Computed values

When Cd6Se5Te (R3) is calculated with bond-order (force field), the C44 is 11.73 GPa.
When ZnS (P63mc, #186) is calculated with PBEsol, the unit cell dimension a is 3.789 angstrom, the c-axis lattice parameter is 61.89 angstrom, the mass per unit volume is 4.206 g/cm^3 and the average nearest-neighbor distance is 2.320 angstrom. Experiment gives ZnS (phase not stated) a density of 4.1 g/cm³ (Ag-activated, small amount).
We ran PBE on Hf2GeSiO8 (Cmmm, #65) and found that its theoretical electronic band gap is 1.53 eV.
We ran PBEsol on an isolated sheet of Hf2Se3Te (+2.4% biaxial strain in its plane) and found that its E_vac − E_CBM is 4.93 eV.
We ran HSE06 on AlSb and found that its theoretical electronic band gap is 1.86 eV. In experiments on it, the band gap is 1.6 eV (sphalerite, 298 K).
We ran HSE06@PBE on an isolated sheet of Hf2ZrS2Se4 (-2% biaxial strain in its plane) and found that its theoretical direct band gap is 1.398 eV.
We ran PET-OMAD-S (machine-learned potential) on Cd6TeS2Se3 (C2, #5) and found that its incompressibility is 52 GPa.
When Zn2SeTe (P3m1, #156) (at 6 GPa) is calculated with MACE-MPA-0 (machine-learned potential) (remark: without LO-TO splitting), the highest optical phonon frequency at Γ is 233 cm⁻¹.
We ran MACE-MPA-0 (machine-learned potential) on CrTiN2 (P4/mmm, #123) and found that its cell volume per atom is 8.8 Å^3/atom.
We ran PBEsol on WMoO6 (P4mm) (-2.4% biaxial strain in the (001) plane, other dimensions held) (remark: without LO-TO splitting) and found that its highest optical phonon frequency at Γ is 1098 cm⁻¹.
We ran PBE on MgLa2O4 (I4/mmm) (+2.4% uniaxial strain along [110]) and found that its unit cell dimension a is 3.964 angstrom, its c-axis lattice parameter is 12.50 angstrom, its mass per unit volume is 6.196 g/cm^3, its average nearest-neighbor distance is 2.146 angstrom, its min. La–1NN distance is 2.304 angstrom and its longest La bond length in the first coordination shell is 2.890 angstrom.
When LaFeO3 (Pnma, #62) (+2.25% biaxial strain in the (010) plane, other dimensions held) is calculated with PET-OMat-S (machine-learned potential), the energy difference ΔE with respect to the unstrained lattice is 13.42 meV atom⁻¹ and the ⟨σ_∥⟩ (tension positive) is 7.220 GPa.
When Cu2InGaO4 (P-3m1) (at 6 GPa) is calculated with PBEsol (remark: doubtful), the reciprocal of the direction-averaged inverse hole effective mass is 2.908 m0.
When GeSi4C4Sn (Imm2) (-2% biaxial strain in the (001) plane) is calculated with PBE, the cell volume per atom is 12.8 Å^3/atom.
We ran AM05 on Sn5STe4 (I4/mmm, #139) and found that its formation energy from the elements is -0.31 eV atom⁻¹.
We ran vdW-DF-C09 on ScIn2AlO6 (R3, #146) and found that its conduction-band effective mass is 0.29 m0.
When Sn4S5Se3 (R3m, #160) (-0.75% uniaxial strain along [1-100]) is calculated with PBEsol, the conduction-band effective mass is 0.33 m0.
We ran r2SCAN on Pt2Al3 (P-3m1, #164) (at 10 GPa) and found that its cell volume per atom is 15.1 Å^3/atom.
When Sr2TiSnO6 (P4/mmm, #123) is calculated with PET-OMat-S (machine-learned potential), the cell volume per atom is 13.1 Å^3/atom.
We ran SevenNet-l3i5+D3(BJ) (machine-learned potential) on Sr2ScNbO6 (P4/mmm) and found that its C44 is 60.22 GPa.
When Cd4HfSnO8 (P2/m, #10) is calculated with PBE (remark: doubtful), the reciprocal of the direction-averaged inverse hole effective mass is 1.851 m0.
We ran PBEsol on ScGaAl6N8 (C2/m) (+1.5% biaxial strain in the (100) plane) and found that its reciprocal of the direction-averaged inverse hole effective mass is 0.513 m0, its energy difference ΔE with respect to the unstrained lattice is 5.100 meV atom⁻¹ and its ⟨σ_∥⟩ (tension positive) is 6.087 GPa.
When Ge8SSe7 (Pm) (+1.2% uniaxial strain along [010]) is calculated with rev-vdW-DF2, the cell volume per atom is 23.3 Å^3/atom.
When chalcopyrite CuGaS2 is calculated with r2SCAN, the unit cell dimension a is 5.320 angstrom, the c-axis lattice parameter is 10.51 angstrom, the mass per unit volume is 4.408 g/cm^3, the average nearest-neighbor distance is 2.294 angstrom, the min. S–1NN distance is 2.294 angstrom and the longest S bond length in the first coordination shell is 2.294 angstrom. As measured, CuGaS2 (I-42d) has a = 5.36, c = 10.49 Å (tetragonal) and a density of 4.29 g/cm³ (chalcopyrite).